With DFT (r2SCAN), we obtain for an In atom (bonded to 5 O at 2.03 to 2.31 Å) in InGaZnO₄ in the amorphous state (undefected host, quenched structure no. 2) (remark: such values missed their lab check, which had only other elements; a learned potential made the glass) a ¹¹⁵In nuclear quadrupole coupling constant (C_Q) of -306 MHz and a ηQ of 0.32.